At the r2SCAN+rVV10 level, the reaction [C6H5N]H* + Ru(EtCp)2 → [C6H5N]Ru(EtCp)* + EtCpH (Ru(EtCp)2 = bis(ethylcyclopentadienyl)ruthenium) at a full inhibitor layer of aniline (bound by aniline + OH* → C6H6N* + H2O; 3.9 per nm²) on a-Ta<sub>2</sub>O<sub>5</sub> (4.7 OH/nm²) (slab cell with a surface area of 1.27 nm²) (remark: a spectator ligand has slipped on or left its metal; an unconfirmed saddle; one patch of a glass that a learned potential made; the slab has a lower form) shows a d(H–C) of the reacting pair at the TS of 2.09 Å, a d(Ru–N) of the reacting pair at the TS of 2.30 Å, a d(N–H) of the reacting pair at the TS of 1.55 Å, a reacting Ru-C distance at the transition state, shortest of 5 of 2.12 Å and a largest of 5 reacting Ru–C interatomic distances at the saddle point of 2.20 Å.
According to CCSD(T)//ωB97X-D3(BJ), the gas-phase dissociative ionization e⁻ + CF3CH=CF2 → CF3CHCF⁺ (rearranged) + F + 2 e⁻ (parent molecule: 1,1,3,3,3-pentafluoropropene) has a thermochemical threshold at 0 K of 12.55 eV.
At the ωB97X-D3(BJ) level, the reactant complex (RC) for the addition reaction WOCl<sub>4</sub> + N<sub>2</sub>H<sub>4</sub> → W(NH<sub>2</sub>NH)(OH)Cl<sub>4</sub> in the gas phase (singlet state) shows a r(H–N) of the scissile bond of 1.02 Å, a Mayer bond order of the reaction's scissile H–N bond of 0.97, a tungsten–nitrogen distance for the bond that the reaction forms of 2.26 Å, a bond order (Mayer) of the W–N bond formed on going from reactants to products of 0.56, a hydrogen–oxygen distance for the bond that the reaction forms of 2.45 Å and a bond order (Mayer) of the H–O bond formed on going from reactants to products of 0.00.
According to rev-vdW-DF2//r2SCAN+rVV10, Ni(100) slab, initially bare, with H surface coverage of 12.5 atoms per square nanometre (A = 0.96 nm² per surface cell) (remark: its electronic state is in doubt; r2SCAN+rVV10 missed its lab check on level shifts) has a work function of 5.28 eV and a Δφ vs. the unmodified surface of 0.09 eV.
According to r2SCAN+rVV10, Ti_5 cluster on the clean TiC(100) surface (remark: this method missed its lab check; reactions weren't searched for, so a lower one may exist) has an energy of the surface-bond-breaking configuration relative to the lowest-energy intact configuration of -0.31 eV.
According to one-shot HSE06 on r2SCAN+rVV10 orbitals and geometries, a wurtzite AlN (0001) slab model (space group P63mc, 5 cation layers, no substrate) (bare, faces named by its polarization as cut) (remark: not checked against measurements; the film left that phase as it relaxed, and what it became depends on the search; the k-mesh can miss a band edge) has an ionization potential of the positively poled surface of 5.98 eV, an ionization potential of the negatively polarized surface of 6.03 eV, an E<sub>ea</sub> (positively polarised face) of 1.10 eV, an EA (negative polar face) of 1.14 eV and a calculated E<sub>gap</sub> (counting any surface states) of 4.88 eV.
According to rev-vdW-DF2, N(CH<sub>3</sub>)<sub>2</sub>-precovered Mo(110) (4.5 N(CH<sub>3</sub>)<sub>2</sub> per nm²) with adsorbed H<sub>2</sub> (lateral cell area: 1.12 nm²) (remark: it may split as it lands) has a d_H–H of the adsorbed species of 0.75 Å.
At the ωB97X-D3(BJ) level, gaseous SiHBrI2⁻ (doublet, anion of: bromodiiodosilane) shows a Hirshfeld N<sub>α</sub> − N<sub>β</sub> for the Br atom of 0.06 and a spin population (Hirshfeld) of each iodine atom of 0.24.
According to B2GP-PLYP-D3(BJ)//ωB97X-D3(BJ), the gas-phase ion-pair formation e⁻ + CuF(vtms) → CuF⁻ + SiMe3(vinyl)⁺ + e⁻ (vtms: vinyltrimethylsilane) (remark: not checked against measurements) has a thermochemical threshold at 0 K of 10.04 eV.
According to HSE06 (relaxed in HSE06), interstitial H in amorphous In-Ga-O with an In/Ga atomic ratio of 2/1 (sample #8 (180 atoms), Fermi level at the CBM, relative to ½H<sub>2</sub>) (remark: a learned potential made the glass; not checked against measurements; includes a lasting rearrangement of the glass) has a minimum E<sub>form</sub> over sites (q = -1, hydroxyl next to 2 trapped electrons) of 0.42 eV.
According to PBE0-D3(BJ), the gas-phase reaction SiH3(CH2tBu) → SiH3 + CH2tBu has a r(Si-C), leaving ligand, reactant geometry of 1.881 Å, a total Wiberg-Mayer bond order to the leaving ligand of 0.94, a relaxed force constant of the dissociating bond of 273 N/m, a Σq_Bader over the atoms of the leaving ligand, reactant state of -0.67 e and an electronic dissociation energy to unrelaxed fragments of 397 kJ mol⁻¹.
At the unimolecular rate theory on ωB97M-V//PBE0-D3(BJ) level, gaseous AlH(CH3)I (partial pressure 10 Pa in 100 Pa of N<sub>2</sub>) (remark: this method missed its lab check on main-group rates; faster routes may be missing) shows a log₁₀ of the overall single-step unimolecular decomposition rate (s⁻¹) at 100 °C of -23.9, a log₁₀ of the overall single-step unimolecular decomposition rate (s⁻¹) at 200 °C of -16.1, a log₁₀ of the overall single-step unimolecular decomposition rate (s⁻¹) at 300 °C of -11.1, a log₁₀ of the overall single-step unimolecular decomposition rate (s⁻¹) at 400 °C of -7.5 and a T(k<sub>tot</sub> = 0.01 s⁻¹) for one-step unimolecular decomposition of 645 °C.
According to rev-vdW-DF2, the reaction Al(CH<sub>3</sub>)Cl* → AlCl* + CH<sub>3</sub>* on Al-terminated γ-TiAl(110) (remark: this method missed its lab check) has an activation barrier relative to the adsorbed reactant of 0.41 eV.
At the HSE06+rVV10 on r2SCAN+rVV10 geometries level, one Sn atom on free-standing monolayer 1H-MoS2 with O in place of one S of the upper face (remark: the same calculation in r2SCAN+rVV10 missed its lab check) shows a binding energy at the most stable site, relative to the free atom (positive = bound) of 1.32 eV, an energy at the top of the pass-through barrier, relative to the atom far from the sheet of 3.98 eV, a most favourable site energy, adatom on the perfect sheet taken as zero of -0.17 eV and a relative energy of the pass-through transition state (zero: adatom on pristine sheet) of 5.13 eV.
At the transition-state theory on r2SCAN+rVV10 level, bis(ethylbenzene)molybdenum adsorbed on a full inhibitor layer of bis(dimethylamino)dimethylsilane (bound by SiMe2(NMe2)2 + H* → SiC4H12N* + C2H7N; 1.8 per nm²) on a-Al<sub>2</sub>O<sub>3</sub> (7.2 OH/nm²) (1.11 nm² supercell, gas pressure 10 Pa) (remark: not checked against measurements; crowded by its periodic images; one patch of a glass that a learned potential made; the slab has a lower form; with estimated vibrations) shows a log10(θ) at adsorption-desorption equilibrium for the intact molecule, 250 °C, reactions ignored of -7.4.
At the r2SCAN+rVV10//rev-vdW-DF2 level, RuCl2(CO)3* dissociation to RuCl(CO)3* + Cl* over the Ru/Si-terminated CsCl-type RuSi(110) slab (remark: the same calculation in rev-vdW-DF2 missed its lab check) shows an activation barrier relative to the adsorbed reactant of 0.27 eV and an E<sub>TS</sub> − E(gas-phase reactant) of -3.10 eV.
At the a collision-limit estimate on ωB97M-V//PBE0-D3(BJ) with Lindemann falloff level, the gas-phase reaction Al(C2H5)2Cl → Al(C2H5)Cl + C2H5 (remark: not checked against measurements) shows a log10 of the upper-bound rate coefficient in s⁻¹ (300 °C, 100 Pa N<sub>2</sub> buffer gas) of -9.7.
At the RPBE//PBE0-D3(BJ) level, the gas-phase reaction CH2C(OH)CHCO → CH2C(O)CHCO + H (remark: not checked against measurements) shows a reaction enthalpy Δ<sub>r</sub>H at T = 298 K of 303.9 kJ mol⁻¹.
According to DD-r2SCAN, a vacancy on the Si sublattice in ZrSiO<sub>4</sub> in I4<sub>1</sub>/amd (lowest-energy structure taken separately for each charge) (remark: the same atoms are lower as another defect; a doubtful state; the supercell may bias an open shell's anisotropy; not checked against measurements) has an algebraically smallest eigenvalue of P<sub>ij</sub>, the elastic dipole tensor, in the 0 charge state (positive if the crystal expands) of -2.7 eV, an intermediate eigenvalue of the elastic dipole tensor in charge state 0 (positive for lattice expansion) of 7.6 eV and a maximum eigenvalue of the elastic dipole tensor P<sub>ij</sub> for q = 0 (positive = expansive) of 13.6 eV.
According to binary-encounter-Bethe (BEB) theory on Hartree-Fock orbitals with an ωB97M-V threshold, gaseous SiMe(OEt) (name: ethoxo(methyl)silicon) (remark: not checked against measurements) has a total ionization cross section at an incident electron energy of 10 eV of 0.468 Å², a total ionization cross section at an incident electron energy of 12 eV of 0.986 Å², a total ionization cross section at an incident electron energy of 15 eV of 2.04 Å², a total ionization cross section at an incident electron energy of 20 eV of 4.87 Å², a total ionization cross section at an incident electron energy of 30 eV of 9.01 Å² and a total ionization cross section at an incident electron energy of 50 eV of 12.4 Å².
According to RPBE ΔSCF on r2SCAN+rVV10 geometries, a C atom (bonded to 3 H and 2 Al; one of 2 alike) of gaseous trimethylaluminium dimer (Al2Me6) (isolated molecule) (remark: its lab check passed, but lacked some of these elements) has a binding energy E<sub>b</sub> of the carbon 1s level with respect to the vacuum level on a scale anchored to one measured peak of 290.13 eV and a ΔE<sub>B</sub>(C 1s) relative to C bound to 4 H in CH<sub>4</sub>(g) of -0.71 eV.
At the r²SCAN level, cleavage through a sheet of Au on Al sites in the (111) plane of Al in Fm-3m (3.63 Au per nm² or 1 per 4 primitive cells of the plane, neutral cell, cut between atomic planes 2.30 Å apart) (remark: this method missed its lab check) shows a change in relaxed work of separation per Au atom (bulk-to-surface segregation energy, negative if embrittling) of -0.28 eV and a relative shift of the relaxed separation work from the pure-crystal value of -8.5 %.
At the scalar-relativistic PBE0 level, an isolated pair of neutral Cd and Cs atoms (lowest electronic state found, relative to the separate atoms) (remark: not checked against measurements) shows an E<sub>int</sub> at R = 2.4 Å of 2.845 eV, an E<sub>int</sub> at R = 2.6 Å of 1.738 eV, an E<sub>int</sub> at R = 2.8 Å of 1.107 eV, an E<sub>int</sub> at R = 3 Å of 0.630 eV, an E<sub>int</sub> at R = 3.25 Å of 0.258 eV and an E<sub>int</sub> at R = 3.5 Å of 0.058 eV.
At the r2SCAN+rVV10 level, Si(100)-(2×1) with one F on each dimer atom and adsorbed HF (associative (non-dissociative) adsorption at 0.85 nm⁻²) shows a d<sub>min</sub>(H···F) of F-H···F hydrogen bonds, adsorbate H to acceptor of 1.93 Å and a largest change in d(F–H) from the free to the adsorbed molecule of 0.011 Å.